second transition state in the aqueous oxidation of the Ge-Ge bond of Ge(OGeH3)3-GeH3 (a cluster model of germanium under its native oxide) by peracetic acid, 3 further explicit waters, etchant at 1 mol/L, multistep oxidation; at this point: Ge-O forms, Ge-Ge breaks, O-O breaks and 2 H transfers / B3LYP-D4/C-PCM / Ge-Ge bond distance (bond to the leaving group) 2.561 Å / absolute value of the imaginary frequency 467 cm-1
Ti_1 on Rh(100) / DFT-PBEsol (remark: the same calculation in r2SCAN+rVV10 missed its lab check on barriers) / ΔE_hop, easy direction 0.726 eV / activation barrier for atomic exchange between the adatom and the surface layer 1.359 eV
H/Si(100)-(2×1) at 1 ML coverage (one H on each dimerized Si), band of the symmetric C-H stretch of CH3 bonded to N (2 modes per cell) at the reacting site after the step Si-H* + Mo(NtBu)2(NMe2)2 → Si-Mo(NtBu)2(NMe2)* + HNMe2, 1.2 nm² cell / DFT-PBEsol (remark: not checked against measurements; the product may have lower forms) / infrared band strength per cell for out-of-plane polarisation 25 km/mol
Cu on the Ti sublattice at the Σ5 symmetric tilt grain boundary with (210) boundary plane and [001] tilt axis in rock-salt TiN, one solute atom per 0.80 nm² / DFT-PBEsol (remark: not checked against measurements) / effect of solute on work of separation, per solute atom, Rice-Wang (positive = cohesion-enhancing, negative = embrittling), ground-state solute site on either fracture surface -0.65 eV
ZrAl in Cmcm, antisite disorder, long-range order parameter 0.00, where 1 is ordered and 0 random / LDA on PBEsol geometries (remark: the lattice partly rebuilt itself on relaxing; a cell changed shape, which a film might not allow) / density of states at the Fermi level 0.75 states/(eV atom) / energy per atom relative to the perfect crystal 0.185 eV/atom
4H-SiC in P63mc, Pd on Si's site, 4H polytype, hexagonal (h) Si site, charge -1, 3 unpaired electrons / HSE06 (partly with r2SCAN force constants) + T-matrix (remark: not checked against measurements; the defect's scattering is probably a little low; a charged defect's resonance can depend on the cell's size; leaves out scattering by the defect's spin or reorientation; from a small supercell, whose images affect the defect strongly) / f_res,min from the phonon scattering phase shifts, sharp or broad resonance 4.0 THz
amorphous In-Ga-Zn oxide (In:Ga:Zn = 2:1:3), O atom (bonded to 2 In, 1 Ga and 1 Zn; 2.72 Å from the defect) at an O vacancy holding one H (charge -1; as H on metal; the missing O was bonded to 2 In and 2 Zn; nearest metals In at 2.2 Å, In at 2.3 Å, Zn at 2.4 Å, Ga at 2.9 Å and Zn at 3.0 Å) / HSE06 on r2SCAN geometries (remark: such values missed their lab check; a learned potential made the glass; it may ionize in a larger cell; metals trap two of the electrons, and in HSE06 such forms are almost never as stable as charge +1) / ¹⁷O NMR quadrupolar coupling parameter C_Q -2.90 MHz
Ru(acetylacetonato)3 on (10-15)-oriented Ru with predeposited Si at an areal density of 5.9 atoms/nm², 1.69 nm² cell, acac: acetylacetonate / rev-vdW-DF2 (remark: this method missed its lab check on clean surfaces; the clean surface was searched harder than the layer; it binds differently on the clean surface) / E_ads − E_ads(clean surface), positive if weaker 3.71 eV
rutile tin dioxide, rhodium atom occupying a tin lattice site (Rh(Sn)), charge 0, spin 1/2, about D2h symmetry, nucleus: Sn with 6 O at 2.05 to 2.10 Å, 3.7 Å from the atom with the most spin, mean of 4 alike / DFT-HSE06 (remark: the isotropic part lacks core polarization) / isotropic ¹¹⁹Sn hyperfine coupling constant A_iso 31.6 MHz / anisotropic part (A∥ − a)/2 of the ¹¹⁹Sn hyperfine interaction 0.91 MHz
elementary step NH3* → NH2* + H* on RuSi(110) (CsCl structure, Ru/Si termination) precovered with 6.2 N nm⁻², 0.97 nm² cell / RPBE//rev-vdW-DF2 (remark: the surface itself rearranges) / reaction barrier measured from the adsorbed reactant 1.44 eV / E_TS(covered) − E_TS(clean), both relative to the gas phase -0.31 eV
bare alpha-quartz SiO2 (0001) with bridging-oxygen (siloxane) termination, reaction H2 → H* + H* (dissociative adsorption), 1.44 nm² cell / HSE06-D3(BJ)//r2SCAN+rVV10 with a ωB97M-V cluster correction (remark: not checked against measurements) / ΔE_ads of the pre-reaction complex (negative when bound) -0.05 eV
tetragonal strontium titanate, gold atom occupying a titanium lattice site (Au(Ti)), net spin 0 μB at charge -1 and 1 μB at charge -2 / HISS (remark: one charge is never the lowest (negative U); depends on the cell's size; may include a distortion of the host itself; such values missed their lab check) / Franck-Condon photoionization energy for electron release from charge -2 2.50 eV / vertical emission energy for recombination of a valence band hole with the defect in charge state -2 1.55 eV
amorphous mixed oxide of indium, gallium and zinc in the atomic proportions 3:2:1, In atom (neighbours O at 2.07, 2.08, 2.15 and 2.26 Å; nearest metal Ga at 2.93 Å; 2.93 Å from the defect) at an O vacancy holding one H (charge 0; as H on metal; the missing O was bonded to 4 In; nearest metals In at 2.1 Å, In at 2.1 Å, In at 2.1 Å, In at 2.6 Å and In at 2.9 Å) / HSE06 on r2SCAN geometries (remark: not checked against measurements; a learned potential made the glass; it may ionize in a larger cell; this method's Ga and In couplings were 30 to 70% too small in two measured radicals; the isotropic part lacks core polarization; this form is never the stable one in HSE06) / ¹¹⁵In Fermi contact hyperfine coupling 1990 MHz / ¹¹⁵In hyperfine coupling tensor principal component (smallest in magnitude) 1906 MHz / ¹¹⁵In hyperfine coupling tensor principal component (intermediate in magnitude) 1910 MHz / principal hyperfine parameter A_ii of ¹¹⁵In (largest in magnitude) 2155 MHz
titanium in P63/mmc, hexagonal, isolated 1.27 nm thick (10-10) slab, 10 atomic layers, both faces Ti-terminated and cut 0.85 Å above the next layer, 300 K, current along [1-210] / DFT-r2SCAN (remark: not checked against measurements; magnetic here, unlike the bulk, perhaps spuriously; functionals differ widely on its moments) / width-normalized ballistic conductance 9.08 G₀/nm / ballistic conductance per unit cross-sectional area 0.554 ×10¹⁵ S/m² / ballistic conductance per area normalized to the bulk value 0.904 / conductivity relative to bulk at the same constant relaxation time 0.787 / majority-spin fraction of the ballistic conductance 61 %
purple plague in Fm-3m, cubic, chromium diffusion via vacancies, on Al's site, paired with a vacancy of Al / DFT-r2SCAN (remark: not checked against measurements; activation energies built on it missed their lab check) / E_m (3D) 1.08 eV / maximum saddle-point energy of the dopant-moving jumps, with the lowest dopant–vacancy pair as zero 1.08 eV
polar orthorhombic (Pca21) Hf0.5Zr0.5O2 with La on 6.25% of the cation sites, Y on 6.25% of the cation sites and compensating vacancies on 3.12% of the O sites, stress-free, one quasi-random Hf14Zr14La2Y2O62 cell, single domain, axis 1 the long one and 3 along the polarization as counted from fluorite / r2SCAN+rVV10 / frozen-ion piezoelectric constant e33 0.49 C m⁻² / ionic contribution to the piezoelectric coefficient e33 -1.48 C m⁻² / C33 (clamped-ion) 414 GPa
amorphous In-Ga-Zn oxide (In:Ga:Zn = 1:1:2), Zn atom (bonded to 4 O; 3.89 Å from the defect) at an O vacancy holding two H (charge 0; as two H on metals; the missing O was bonded to 1 In, 1 Ga and 2 Zn; nearest metals In at 2.1 Å, Zn at 2.1 Å, Zn at 2.1 Å, Ga at 2.5 Å and Zn at 3.4 Å) / HSE06 on r2SCAN geometries (remark: such values missed their lab check; a learned potential made the glass) / C_Q(⁶⁷Zn) 23.3 MHz
reaction Cu(cyclo[CH2CH2CHCHCH2CHCHCH])(hfac)* → Cu(hfac)* + cyclo[CH2CH2CHCHCH2CHCHCH]* on Al/Cu-terminated η2-CuAl(001) (axes b < c < a), hfac: hexafluoroacetylacetonate / optB88-vdW//rev-vdW-DF2 (remark: this method puts whole depositions too far uphill; close to its periodic image, so may depend on the cell's size) / Δ_rE for separately adsorbed species -0.20 eV
w-indium nitride, interstitial manganese atom (Mn(i)), with the pure elements as reservoirs / rev-vdW-DF2 with HSE06 band edges (remark: an unsure finite-size correction; a lower state may be missing; not checked against measurements) / formation energy for E_F in the middle of the band gap 0.52 eV / q minimizing the formation energy E_f(q) at E_F = E_g/2 above the VBM 2 e
amorphous mixed oxide of indium, gallium and zinc in the atomic proportions 2:3:1, O atom (of a hydroxyl; neighbours Ga at 1.88 Å (which has 5 O), In at 2.21 Å (6 O); H at 0.971 Å; 0.97 Å from the defect) at interstitial H (charge +1; as a hydroxyl; nearest metals Ga at 2.4 Å, In at 2.4 Å, Zn at 2.5 Å, Ga at 2.6 Å and Ga at 2.9 Å), 1 eV broadening, energy scale calibrated to ZnO's measured peak / LAK with a full core hole on r2SCAN geometries (remark: such values missed their lab check; a learned potential made the glass) / E_onset (O K-edge, σ = 0.25 Mb) 533.78 eV / O K-edge XAS centroid (528–548 eV) 539.40 eV / O K-edge NEXAFS peak position (1st of 3) 536.4 eV / O K-edge XAS peak position (peak 2 of 3) 539.4 eV / hν at O K-edge XAS peak 3 of 3 543.4 eV
zinc-blende ZnS in F-43m, Ti on Zn's site next to a vacancy of Zn, in the lowest form on its migration path / DFT-HSE06 (remark: a rival form or path lies close; not checked against measurements) / V_rel (q = 0) -0.5 Å³
gaseous Cr(CO)4(NMe3)⁺, quartet, cation of: tetracarbonyl(trimethylamine)chromium / B2GP-PLYP-D3(BJ)//ωB97X-D3(BJ) (remark: a ground state's spin is unsure; spin-contaminated) / electronic spin-state splitting E_doublet − E_quartet -0.44 eV
GaAs(110) (clean surface), etch step *AsH2 + *AsH → *As + AsH3(g) (AsH3 forming from AsH2 and a neighbouring AsH; once the site has reacted with 3 HF), 1.35 nm² cell / HSE06-D3(BJ)//r2SCAN+rVV10 (remark: not checked against measurements; a better way to the gas may need less; the product's form varies between like surfaces; the reference surface relaxed to a lower form) / E_des of the gaseous product 1.19 eV
a single W adatom on Cu(111) with Ti in a quarter of its top layer / r2SCAN+rVV10 (remark: the adatom is metastable, as it's lower once it enters or rearranges the surface; the added element's arrangement is assumed) / shortest adatom–Cu bond length at the global-minimum site 2.26 Å / perpendicular height over the clean surface's highest atom, in the most favorable site 1.40 Å / Bader charge q in the most favorable site -0.33 e / abs(m_s) of the adatom from Hirshfeld partitioning, lowest-energy adsorption site 0.02 μB